| formula | space group | theory | density [g/cm³] | energy above competing phases [meV/atom] | cohesive energy [eV/atom] |
|---|---|---|---|---|---|
| orthorhombic NiMn2(BO3)2 | P2_12_12, no. 18 | DFT (r2SCAN) | 4.39 | 49 | 5.78 |
| Na2ZnCo2O5 | Cm | DFT (r2SCAN) | 5.48 | 129 | 4.20 |